## Ru2MgAs2 (I4/mmm)
r2SCAN meta-GGA results
worst-axis ρ0λ: 21.2 ×10⁻¹⁶ Ω m²

## Ga2Pd2MgBa (P-3m1)
r2SCAN meta-GGA results
worst-axis ρ0λ: 50.4 ×10⁻¹⁶ Ω m²

## Pt3Rh2 (I4/mmm)
r2SCAN meta-GGA results
worst-axis ρ0λ: 9.19 ×10⁻¹⁶ Ω m²

## In2AgMg4Sr (R-3m)
r2SCAN meta-GGA results
worst-axis ρ0λ: 27.5 ×10⁻¹⁶ Ω m²

## Mn2Co2Ni2InGa (P-4m2)
r2SCAN meta-GGA results
worst-axis ρ0λ: 13.8 ×10⁻¹⁶ Ω m²
spin polarization of the current: 88 %

## Co7Ni2 (P-31m)
r2SCAN meta-GGA results
worst-axis ρ0λ: 7.52 ×10⁻¹⁶ Ω m²
spin polarization of the current: 69 %

## In4CoMg (Pmma)
r2SCAN meta-GGA results
worst-axis ρ0λ: 35.9 ×10⁻¹⁶ Ω m²

## Ni3MgLa2Ge4 (P-4m2)
r2SCAN meta-GGA results
worst-axis ρ0λ: 34.4 ×10⁻¹⁶ Ω m²

## Ce3Nd4SmN8 (R-3m)
r2SCAN meta-GGA results
worst-axis ρ0λ: 39.7 ×10⁻¹⁶ Ω m²

## CuRh3Zr8 (P4/mmm)
r2SCAN meta-GGA results
worst-axis ρ0λ: 38.4 ×10⁻¹⁶ Ω m²

## Pd3Ca2As3 (Immm)
r2SCAN meta-GGA results
worst-axis ρ0λ: 54.4 ×10⁻¹⁶ Ω m²

## Sn2CaSe4 (Cmcm)
r²SCAN+rVV10 results
worst-axis ρ0λ: 175 ×10⁻¹⁶ Ω m²